{"formula": "CdZn2SSe2(100)", "sg": "I-4m2, No. 119", "case": "4.0 Å thick", "xc": "r2SCAN+D4", "surface formation energy [J/m^2]": 0.43}
{"formula": "Hf4In2BN", "sg": "P-3m1, No. 164", "case": "C atom occupying a B lattice site (C_B), on 1 of 4 sublattice sites", "xc": "PBEsol", "mean density of states in a window of roughly ±0.4 eV centred on E_F [states/eV per atom]": 0.362}
{"formula": "InPS3Se", "sg": "P1, No. 1", "case": "Tl atom occupying an In lattice site (Tl_In), doped with 16.7% thallium", "xc": "PBEsol", "theoretical largest gap near E_F [eV]": 1.441, "theoretical occupied-unoccupied gap [eV]": 1.441}
{"formula": "beryllium zinc sulfide BeZnS2", "sg": "Pna21, No. 33", "case": "(100) face, 6.2 Å thick", "xc": "PBEsol", "surface formation energy [J/m^2]": 0.54}
{"formula": "calcium yttrium sulfide Ca2Y3S6", "sg": "C2/m, No. 12", "case": "neutral Ca monovacancy (V_Ca), 33 atoms per supercell", "xc": "r2SCAN", "average outward displacement of the defect's nearest neighbors [angstrom]": 0.084, "maximum host-atom displacement [angstrom]": 0.095}
{"formula": "Sr-Mg-Cu-Zn compound SrMgCu2Zn2", "sg": "P-3m1, No. 164", "xc": "PBEsol", "ΔE_f [eV/atom]": -0.15}
{"formula": "Ag-Zn-Ga compound Ag2Zn8Ga", "sg": "C2/m, No. 12", "case": "(100) face, 6.7 Å thick", "xc": "r2SCAN", "surface formation energy [J/m^2]": 0.94}
{"formula": "Sr2TaN3", "sg": "C2/c", "xc": "HSE06", "theoretical minimum direct band gap [eV]": 3.581}
{"formula": "A15 Mo3Ge", "sg": "Pm-3n, No. 223", "case": "Rh atom occupying a Mo lattice site (Rh_Mo), on 1 of 24 sublattice sites", "xc": "r2SCAN+SOC", "remark": "doubtful: it includes the strain energy of another functional's geometry", "energy of substitution [eV]": 0.72}
{"formula": "SrMg4Zn", "sg": "Pmma", "case": "neutral Sr vacancy, 48-atom cell, from the pure elements", "xc": "PET-MAD-S 1.6 (machine-learned potential)", "formation enthalpy [eV]": 2.09}
{"formula": "Ta-Fe compound TaFe", "sg": "Pm-3m, No. 221", "case": "(110) face, 4.3 Å thick", "xc": "r2SCAN", "remark": "doubtful: it includes the strain energy of another functional's geometry", "surface formation energy [J/m^2]": 2.64}
{"formula": "Cs2Mn3Te4", "sg": "Ibam", "case": "neutral Cs vacancy, 36-atom cell", "xc": "PBEsol", "remark": "not the ground state; doubtful: it relaxed to a cell whose proportions differ from the given one's by over 8%", "total magnetization of the cell [μ_B]": 59, "maximum local spin moment [μ_B]": 4.354}
{"formula": "barium strontium copper germanide BaSrCuGe", "case": "(11-20) slab, thickness: approx. 9 Å, indexing: ordered cell, substitution: Li for outermost Ba", "xc": "PBEsol", "remark": "doubtful", "net spin moment [Bohr magnetons per atom]": 0.03}
{"formula": "tantalum titanium platinum selenide Ta2TiPt2Se10", "sg": "Cm, No. 8", "case": "isolated sheet, 2 ML", "xc": "HSE06+D3(BJ)", "E_vac − E_F [eV]": 5.28}
{"formula": "ordered CaAs1.75P0.25", "sg": "Cm, No. 8", "xc": "MACE-MPA-0 (machine-learned potential)", "Hill shear modulus [GPa]": 25.54, "Young's modulus E in the Hill approximation [GPa]": 65.10, "maximum zone-centre vibrational frequency of the computational cell [cm-1]": 226.4, "alloy formation enthalpy from the P21/m parent compounds CaAs2 and CaP2 [meV atom⁻¹]": 9.108, "Poisson's ratio (Voigt–Reuss–Hill average)": 0.274, "polycrystalline longitudinal sound velocity [km s⁻¹]": 4.334}
{"formula": "BeSe", "sg": "P4/nmm", "case": "neutral H interstitial, 64-atom cell", "xc": "r2SCAN+D3(BJ)", "maximum host-atom displacement [angstrom]": 0.059}
{"formula": "Fe2Sn13", "sg": "P-1", "case": "(001) surface, 15.7 Å film", "xc": "PBEsol", "mean density of states in a window of roughly ±0.2 eV centred on E_F [states/eV per atom]": 0.564}
{"formula": "cesium aluminum antimonide Cs6AlSb3", "sg": "P21/m, No. 11", "case": "Ge atom occupying a Sb lattice site (Ge_Sb) (8-fold site), on 1 of 12 sublattice sites", "xc": "SCAN0", "total magnetization of the cell [μ_B]": 1, "maximum local spin moment [μ_B]": 0.284}
{"formula": "scandium gallium aluminum nitride Sc3GaAl2N6", "sg": "P3m1, No. 156", "case": "C atom occupying a N lattice site (C_N) (site 6 of 6), on 1 of 18 sublattice sites", "xc": "r2SCAN", "a [angstrom]": 3.330, "unit-cell edge length c [angstrom]": 15.75, "mean dopant-site bond length (CN = 4) [angstrom]": 2.088, "relative change in volume per atom [%]": 0.709}
{"formula": "Ti-Pt-Ag-Al compound Ti2PtAgAl2", "sg": "P-6m2, No. 187", "xc": "r2SCAN+SOC", "mean density of states in a window of roughly ±0.2 eV centred on E_F [states/eV per atom]": 0.770}
{"formula": "Y-Au-Ag compound Y3Au2Ag3", "sg": "P-62m, No. 189", "case": "(10-10) face, 12.8 Å thick", "xc": "WC", "E_vac − E_F [eV]": 3.02}
{"formula": "chromium nickel nitride CrNiN2", "sg": "I-42d, No. 122", "case": "(110) face, 7.6 Å thick", "xc": "LDA", "E_vac − E_F [eV]": 5.43}
{"formula": "scandium iodide ScI3", "case": "Y atom occupying a Sc lattice site (Y_Sc) in a sheet, on 1 of 8 sublattice sites", "xc": "LDA", "E_vac − E_CBM [eV]": 4.34}
{"formula": "Mn-Zn-Ga compound Mn5ZnGa4", "sg": "P4/mmm, No. 123", "case": "Ge atom occupying a Ga lattice site (Ge_Ga) (site 1 of 2), doped with 12.5% germanium", "xc": "LDA", "mean density of states in a window of roughly ±0.4 eV centred on E_F [states/eV per atom]": 0.669, "spin polarisation near the Fermi level [%]": -25.17, "total magnetization of the cell [μ_B]": 23.16, "maximum local spin moment [μ_B]": 2.395}
{"formula": "V-W-Mo compound VW5Mo6", "sg": "Immm, No. 71", "case": "(001) face, 6.6 Å thick", "xc": "r2SCAN", "mean density of states in a window of roughly ±0.2 eV centred on E_F [states/eV per atom]": 0.863}
{"formula": "KGeNO", "sg": "Pca21", "case": "(100) surface, 8.6 Å film", "xc": "r2SCAN", "surface formation energy [J/m^2]": 0.92}
{"formula": "Y-Sc compound Y3Sc7", "sg": "C2/m, No. 12", "case": "(010) face, 4.7 Å thick", "xc": "HISS", "theoretical band-gap energy [eV]": 0.00}
{"formula": "Ti-Ga compound Ti3Ga", "sg": "Pm-3n, No. 223", "xc": "r2SCAN+SOC", "mean density of states in a window of roughly ±0.4 eV centred on E_F [states/eV per atom]": 1.252}
{"formula": "Fe-Co-Al compound FeCoAl2", "sg": "I41/amd, No. 141", "xc": "PBEsol", "mean density of states in a window of roughly ±0.4 eV centred on E_F [states/eV per atom]": 0.768, "spin polarisation near the Fermi level [%]": -37.80, "maximum local spin moment [μ_B]": 0.540}
{"formula": "Se", "sg": "Pm-3m, No. 221", "xc": "LDA", "mean density of states in a window of roughly ±0.2 eV centred on E_F [states/eV per atom]": 0.476, "mean Fermi velocity ⟨v_F⟩ [10⁵ m/s]": 16.34}
{"formula": "Ca-Pt-Au compound Ca4PtAu", "sg": "C2/c, No. 15", "xc": "HSE06", "mean density of states in a window of roughly ±0.4 eV centred on E_F [states/eV per atom]": 0.472}
{"formula": "orthorhombic ZnSiN2", "sg": "Pna21, No. 33", "case": "Ni atom occupying a Zn lattice site (Ni_Zn), on 1 of 8 sublattice sites", "xc": "PBEsol", "energy of substitution [eV]": 2.13}